{"formula": "reaction Rh(acac)* → Rh(CH3C(O)CHC(CH2)O)* + H* on Rh(211)", "case": "acac: acetylacetonate", "xc": "harmonic transition-state theory on r2SCAN+rVV10//rev-vdW-DF2", "remark": "the same calculation in rev-vdW-DF2 missed its lab check on barriers; the slab's lower magnetic state isn't used", "log10 of the forward rate constant in s⁻¹ (200 °C)": 9.6, "log10 of the forward rate constant in s⁻¹ (300 °C)": 10.1, "log10 of the forward rate constant in s⁻¹ (400 °C)": 10.5, "log10 of the backward rate constant in s⁻¹ (300 °C, per site at unit coverages)": 3.9}
{"formula": "Ti on Si's site in a stack of amorphous SiO2 between Ru(0001) electrodes with 1.1 more O per nm²", "case": "2.6 Å from the electrode's outer plane at interface 1, at a site bonded to 4 O, 10.5×10¹³ per cm²", "xc": "DFT (r2SCAN)", "remark": "one site in one model; not checked against measurements", "formation energy at the electrode's Fermi level (against hcp Ti and Si) [eV]": -1.05}
{"formula": "3C-SiC", "sg": "F-43m", "case": "vacancy of Si, 3C polytype, charge +1, spin 1/2, about C2v symmetry, nucleus: Si with 4 C at 1.87 to 1.90 Å, 3.72 Å from the atom with the most spin, mean of 2 alike", "xc": "hybrid DFT (HSE06)", "remark": "a lower, rearranged state exists; the state is in doubt; may be spin-contaminated; the isotropic part lacks core polarization", "principal ²⁹Si hyperfine value (smallest in size) [MHz]": -9.27, "principal ²⁹Si hyperfine value (middle in size) [MHz]": -9.41, "principal ²⁹Si hyperfine value (largest in size) [MHz]": -13.0}
{"formula": "amorphous In-Ga-Zn oxide (In:Ga:Zn = 3:1:2)", "case": "O atom (bonded to 2 In and 1 Zn; to 3 In and 1 Zn without the defect; 2.83 Å from the defect) at interstitial H (charge +1; as a hydroxyl; nearest metals Zn at 2.4 Å, In at 2.7 Å, In at 2.7 Å, In at 2.7 Å and Ga at 3.4 Å)", "xc": "DFT (r2SCAN)", "remark": "not checked against measurements; a learned potential made the glass; without the cell's charged background, about 0.2 eV higher per unit of positive charge; with the core hole its sign may differ", "initial-state O 1s binding-energy shift (relative to its element's mean in the defect-free film) [eV]": -0.62, "initial-state O 1s binding-energy shift (relative to the same atom without the defect) [eV]": 0.08}
{"formula": "dissociation step *CCC → *C2 + *C on the (111) facet of Mo", "xc": "harmonic transition-state theory on rev-vdW-DF2", "remark": "this method missed its lab check on barriers", "log10 of the forward rate constant in s⁻¹ (200 °C)": 5.5, "log10 of the forward rate constant in s⁻¹ (300 °C)": 6.8, "log10 of the forward rate constant in s⁻¹ (400 °C)": 7.7, "log10 of the backward rate constant in s⁻¹ (300 °C, per site at unit coverages)": -3.1}
{"formula": "Zr atom at an interstitial site inside a suspended 1T-ZrSe2 monolayer", "xc": "hybrid DFT (HSE06)", "remark": "the same atoms are lower as another defect; the spin is unsure; a carrier spreads over the cell; such sites, shapes and spins missed their lab check", "net spin moment (charge 0) [μB]": 2}
{"formula": "monoclinic hafnium oxide", "sg": "No. 14", "case": "S_O, charge +1, spin 1/2, on the O site with 3 Hf at a mean 2.08 Å, about C1 symmetry, nucleus: S with 2 O at 2.35 to 2.58 Å and 4 Hf at 2.43 to 2.89 Å, part of the defect and with the most spin", "xc": "DD-PBE0 on HSE06 geometries", "remark": "this charge is never the stable one", "quadrupole coupling eQVzz/h of ³³S [MHz]": -32.3, "net spin on the atom (in its Voronoi cell) [electrons]": 0.544}
{"formula": "ligand-exchange intermediate for AlH(CH3)2(g) + Al(C2H5)3(g) → AlH(C2H5)(CH3)(g) + Al(C2H5)2(CH3)(g)", "case": "spin singlet, original and newly formed bonds coexisting", "xc": "r2SCAN-D4//ωB97X-D3(BJ)", "remark": "not checked against measurements", "enthalpy at 298 K relative to the separated reactants [kJ/mol]": -100.4}
{"formula": "gaseous SbH2(tBu)⁺", "case": "doublet, cation of: (tert-butyl)dihydridoantimony", "xc": "ωB97X-D3(BJ)", "Hirshfeld charge on the Sb atom [e]": 0.60, "Hirshfeld charge on each lone H on the central Sb [e]": 0.01, "Hirshfeld charge on the tert-butyl ligand [e]": 0.37, "Hirshfeld spin population on the Sb atom": 0.66, "Hirshfeld spin population on each lone H on the central Sb": 0.03, "Hirshfeld spin population on the tert-butyl ligand": 0.28}
{"formula": "exchange reaction HF + [NbOF2(OH)2(H2O)]⁻ ⇌ H2O + [NbOF3(OH)(H2O)]⁻ in aq. solution", "xc": "r2SCAN-D4/SMD//B3LYP-D4 with no outer waters", "remark": "not checked against measurements, and ωB97M-V/SMD's mean absolute error on binding constants is 8.1 log units", "log10 of the equilibrium constant at 25 °C": 11.2}
{"formula": "the gas-phase dissociative ionization e⁻ + ZnMe(SMe) → Zn(SMe)⁺ + CH3 + 2 e⁻", "xc": "B2GP-PLYP-D3(BJ)//ωB97X-D3(BJ)", "remark": "not checked against measurements", "thermochemical threshold energy at 0 K [eV]": 10.78}
{"formula": "NH3* + I* → NH2* + HI* step on the (110) surface of CoAl with mixed Al/Co termination", "xc": "rev-vdW-DF2", "N-H distance in the transition state (breaking bond) [Å]": 1.86, "H-I distance in the transition state (forming bond) [Å]": 1.73, "magnitude of the transition state's imaginary frequency (rigid slab) [cm-1]": 207, "net Bader charge on the adsorbate in the transition state [e]": -0.57, "zero-point correction to the forward barrier [eV]": -0.19}
{"formula": "indium cluster containing 5 atoms on alpha-cristobalite SiO2(101), single silanol density 4.9 per nm²", "case": "lowest-energy structure found, unreacted with the surface", "xc": "rev-vdW-DF2", "remark": "the same calculation in r2SCAN+rVV10 missed its lab check", "binding energy per atom against isolated adatoms (positive if bound) [eV]": 0.91, "binding energy per atom against free atoms (positive if bound) [eV]": 1.52, "energy to split into adsorbed clusters of 3 and 2 atoms [eV]": 2.05}
{"formula": "organosilicate glass (SiCOH) with one methyl group to three Si (modelled as Si30C10O55H30)", "case": "reaction Si-O + NH3 → Si-NH2 + H-O of one molecule with one Si-O bond, lowest found in a search over such bonds", "xc": "PBE0-D3(BJ) on r2SCAN+rVV10 geometries", "remark": "the same calculation in r2SCAN+rVV10 missed its lab check on reaction energies; the glass is a bond-switching model", "reaction energy (from the free gas and the empty glass, negative if favourable) [eV]": -0.25}
{"formula": "amorphous InGaZnO4 of low density (4.75 g/cm³)", "case": "H atom (of a hydroxyl; nearest O at 0.964 and 3.07 Å; its O has Ga at 1.87 Å (which has 4 O), In at 2.21 Å (6 O)) at interstitial H (charge +1; as a hydroxyl; nearest metals Ga at 2.4 Å, In at 2.7 Å, Ga at 3.3 Å, Zn at 3.5 Å and Ga at 3.7 Å)", "xc": "HSE06 on r2SCAN geometries", "remark": "such values missed their lab check, which had only other elements; a learned potential made the glass", "quadrupole coupling C_Q of ²H [MHz]": 0.308, "field-gradient asymmetry η": 0.08}
{"formula": "Cl* + H2O* → OH* + HCl* on Si-terminated TaSi2(10-12)", "xc": "r2SCAN+rVV10//rev-vdW-DF2", "remark": "the same calculation in rev-vdW-DF2 missed its lab check", "activation barrier from the separately adsorbed reactants [eV]": 0.68}
{"formula": "free film of brookite (Pbca) TiO2", "case": "with water at a chemical potential of -1.5 eV from a free molecule's energy at 0 K, from bulk and surface energies alone", "xc": "one-shot HSE06 on r2SCAN+rVV10 orbitals and geometries", "remark": "the same calculation in r2SCAN+rVV10 missed its lab check; probably wrong, as the bulk phases come out in the wrong order", "thickness above which it is more stable than the rutile (P42/mnm) phase (at that phase's density) [nm]": 2.5}
{"formula": "CH3CH(CH2)NC(CH3)NC(CH2)CH3* on Cu(111)", "xc": "rev-vdW-DF2", "net Bader charge on the adsorbate [e]": -0.67, "work function change on adsorption (one adsorbate per 1.41 nm²) [eV]": -1.19, "highest harmonic wavenumber of the adsorbate [cm-1]": 3106}
{"formula": "the aqueous cleavage of the Si-H bond of Si(SiH3)(CH3)(OH)-H (a cluster model of silicon with carbon) by water", "case": "3 further explicit waters, in pure water, associative path", "xc": "r2SCAN-D4/SMD//B3LYP-D4", "remark": "this method missed its lab check", "Gibbs energy of the reactant complex relative to the separated reactants (25 °C) [kJ/mol]": 9.8, "Gibbs energy of the intermediate relative to the separated reactants (adduct, 25 °C) [kJ/mol]": 97.7, "Gibbs energy of the second transition state relative to the separated reactants (Si-H breaks and 2 H transfers, 25 °C) [kJ/mol]": 99.0, "Gibbs energy of the product complex relative to the separated reactants (25 °C) [kJ/mol]": -75.4}
{"formula": "amorphous phase of In-Ga-Zn-O with 5:1:6 cation stoichiometry", "case": "Zn atom (neighbours O at 1.98, 2.03, 2.08, 2.15 and 2.49 Å; nearest metal Zn at 2.91 Å; 3.92 Å from the defect) at an O vacancy (charge +1; the missing O was bonded to 1 In, 1 Ga and 2 Zn; nearest metals Ga at 1.6 Å, In at 2.1 Å, Zn at 2.2 Å, Zn at 2.9 Å and Zn at 2.9 Å)", "xc": "DFT (r2SCAN)", "remark": "a learned potential made the glass; it may ionize in a larger cell; this form is never the stable one in HSE06", "net s spin on the atom (in its PAW sphere) [electrons]": 0.004, "net p spin on the atom (in its PAW sphere) [electrons]": 0.003, "net d spin on the atom (in its PAW sphere) [electrons]": 0.003}
{"formula": "gas-phase oxygen transfer Ir(acac)(CO)2 + N2O → IrO(acac)(CO)2 + N2", "case": "acac: acetylacetonate", "xc": "ωB97X-D3(BJ)", "transition-state entropy at 298 K and 1 bar (relative to the separated reactants, singlet path, step 1 of 2) [J/(mol K)]": -119.0, "zero-point contribution to the transition-state enthalpy (relative to the separated reactants, singlet path, step 1 of 2) [kJ/mol]": -8.6}
{"formula": "a-SiCN:H (39 at.% H, Si36N22C28H54)", "case": "reaction Si-H + H2 → Si-H + H2 of one molecule with one Si-H bond, for a single site chosen for its low-energy transition state, bond length 1.49 Å, the Si under attack bound to 1 H, 2 N and 1 C and the departing H to 1 Si", "xc": "transition-state theory on r2SCAN+rVV10", "remark": "not checked against measurements; the glass is a bond-switching model; other bonds change too; may be several orders of magnitude too high; rough, as the saddle's unstable mode wasn't resolved; no tunnelling or back reaction", "log10 of the rate constant in s⁻¹ (once the molecule is beside the bond, 25 °C)": -31.0, "log10 of the rate per bond in s⁻¹ (in equilibrium with the gas at 1 bar, 25 °C)": -32.8}
{"formula": "amorphous Si3N4 film surface with NH2 and NH site densities of 4.3 and 4.3 nm⁻², respectively", "case": "reaction N-H* + HfCl4 → N-HfCl3* + HCl at a full inhibitor layer of trichloro(propyl)silane (bound by Si(nPr)Cl3 + H* → SiC3H7Cl2* + HCl; 2.6 per nm²), cell footprint 1.16 nm²", "xc": "rev-vdW-DF2//r2SCAN+rVV10", "remark": "not checked against measurements; an unconfirmed saddle; its edge-sharing tetrahedra may be unusually reactive; one patch of a glass that a learned potential made; the slab has a lower form", "transition-state energy (relative to the separated reactants) [eV]": 1.56, "activation barrier (from the adsorbed state) [eV]": 2.11, "shift of the transition-state energy by the inhibitor (inhibited less uninhibited surface, each at its best site) [eV]": 2.63}
{"formula": "zinc-blende GeSi", "sg": "F-43m", "case": "interstitial Fe, in the growth that favours it most, with chemical potentials relative to the elements of -0.84 eV for Fe", "xc": "r2SCAN with HSE06 band edges", "remark": "a lower state may be missing; the defect may not keep this charge in a larger cell; not checked against measurements", "formation energy with Fermi level at valence band top (charge +2) [eV]": 2.86, "formation energy with Fermi level at valence band top (charge -1) [eV]": 4.17}
{"formula": "dissociative ionization of gaseous BCl2(OH2) to BCl2⁺ + H2O + 2e⁻ by electron impact", "xc": "B2GP-PLYP-D3(BJ)//ωB97X-D3(BJ)", "remark": "not checked against measurements", "thermochemical threshold energy at 0 K [eV]": 7.57}
{"formula": "an O vacancy near the interface of monoclinic HfO2(001) on amorphous SiO2", "case": "4.8 Å into the amorphous SiO2 from interface 1, at a site bonded to 2 Si, Fermi level at the VBM of monoclinic HfO2, against O2 molecules", "xc": "HISS", "remark": "one site in one model; not checked against measurements", "formation energy (charge +2) [eV]": 1.77, "formation energy (charge +1) [eV]": 4.21, "formation energy (charge 0) [eV]": 5.95}
{"formula": "gaseous WF2Cl", "case": "name: chlorodifluorotungsten", "xc": "binary-encounter-Bethe (BEB) theory on Hartree-Fock orbitals with an ωB97M-V threshold", "remark": "not checked against measurements; Hartree-Fock's electronic state may differ from DFT's", "peak total electron-impact ionization cross section [Å²]": 9.01, "electron energy at the peak of the ionization cross section [eV]": 88}
{"formula": "the reaction cyclo[CCHCHCHCHCH]* + O* → cyclo[CCCHCHCHCH]* + OH* on Ir(211)", "xc": "rev-vdW-DF2", "remark": "not checked against measurements", "reaction energy (each species adsorbed separately) [eV]": 0.32}
{"formula": "gas-phase dissociative ionization e⁻ + Co(MeCp) → Co + MeCp⁺ + 2 e⁻", "xc": "r2SCAN-D4//ωB97X-D3(BJ)", "remark": "not checked against measurements; a ground state's spin is unsure", "thermochemical threshold energy at 0 K [eV]": 10.56}
{"formula": "Pb2ZrTiO6 (PZT 50/50)", "sg": "No. 160", "case": "Y_Ti", "xc": "hybrid DFT (HSE06)", "remark": "this charge state isn't settled", "distance from the Y atom to its nearest neighbour, O (charge 0) [Å]": 2.16, "displacement of the Y atom from the lattice site (charge 0) [Å]": 0.09, "distance from the Y atom to its nearest neighbour, O (charge -1) [Å]": 2.14, "displacement of the Y atom from the lattice site (charge -1) [Å]": 0.04}
{"formula": "the gas-phase oxidative addition Ru(CO)3 + H2O → RuH(OH)(CO)3", "xc": "transition-state theory with Eckart tunneling on PW6B95-D3(BJ)//ωB97X-D3(BJ)", "remark": "the same calculation in ωB97M-V missed its lab check on rates; overstated, as the saddle lies below the reactants; may be far slower at low pressure", "log10 of the rate constant in cm³ molecule⁻¹ s⁻¹ (100 °C, high-pressure limit)": -13.9, "log10 of the rate constant in cm³ molecule⁻¹ s⁻¹ (200 °C, high-pressure limit)": -13.8, "log10 of the rate constant in cm³ molecule⁻¹ s⁻¹ (300 °C, high-pressure limit)": -13.7, "log10 of the rate constant in cm³ molecule⁻¹ s⁻¹ (400 °C, high-pressure limit)": -13.6}
{"formula": "the aqueous cleavage of the Si-O bond of Si(OH)3-OSi(OH)3 (a cluster model of SiO2) by acid hydrolysis with H3O⁺", "case": "3 further explicit waters, etchant at 1 mol/L, associative path", "xc": "ωB97M-V/C-PCM//B3LYP-D4", "remark": "this method missed its lab check; probably too high, as the hydronium must stay beside the bond", "Gibbs energy barrier at 25 °C (largest rise from the reactants or any minimum reached first) [kJ/mol]": 87.2, "log10 of the Eyring rate per bond in s⁻¹ (25 °C, 1 mol/L of etchant)": -2.5}